Calculated properties

Calculations on an O atom (bonded to 2 Ga and 1 Zn; 3.36 Å from the defect) at an O vacancy (charge 0; the missing O was bonded to 1 Ga and 3 Zn; nearest metals Zn at 1.6 Å, Ga at 1.6 Å, Zn at 2.4 Å, Zn at 2.4 Å and Ga at 3.2 Å) in amorphous oxide of Ga and Zn in the atomic ratio 1:5 with HSE06 on r2SCAN geometries (remark: such values missed their lab check; a learned potential made the glass) yield an oxygen-17 quadrupolar coupling C_Q of 4.94 MHz.
With optB88-vdW//rev-vdW-DF2, we obtain for the reaction Al(Me-amd)(CH3)* → Al(Me-amd)* + CH3* on Al-terminated NiAl(100) (Me-amd: N,N'-dimethylacetamidinate) (remark: the same calculation in rev-vdW-DF2 missed its lab check; the barrier may be too low, as DFT didn't follow the whole path) an intrinsic activation energy of the surface step, from the adsorbed reactant of 1.13 eV.
Calculations on the (Ti_Hf + Al_Hf) complex in polar orthorhombic HfO2 (Pca21) (in its lowest form at each charge) with HSE06 hybrid DFT (remark: the pair may not be bound; the supercell may bias an open shell's anisotropy; not checked against measurements) yield a minimum eigenvalue of the elastic dipole tensor P(q = -3), electron chemical potential at the VBM (positive for a defect that expands the host) of -0.8 eV, an intermediate principal value of the elastic dipole tensor (positive = expansive) for charge state -3, Fermi level at the VBM of 3.4 eV and a largest principal value of the elastic dipole tensor in charge state -3 with the Fermi level at the VBM (positive for lattice expansion) of 12.3 eV.
With HSE06 hybrid DFT, we obtain for the (V_O + W_Hf) complex in ordered Hf0.5Zr0.5O2 (Pc) (polar orthorhombic phase, Hf and Zr in alternate (001) planes, charge -1, spin 1/2, on the O site with 1 Hf and 2 Zr at a mean 2.11 Å, about C1 symmetry, nucleus: W with 5 O at 2.02 to 2.28 Å and 1 Zr at 2.81 Å, part of the defect and with the most spin) (remark: transition-metal guests' couplings missed their lab check; this charge is never the stable one; the ground state is unsure; the orbital term is left out, and may be large; the isotropic part lacks core polarization; in a test radical the isotropic part was over 25% off the all-electron value) a b(¹⁸³W) (hyperfine tensor with A∥ = a + 2b) of -21.5 MHz.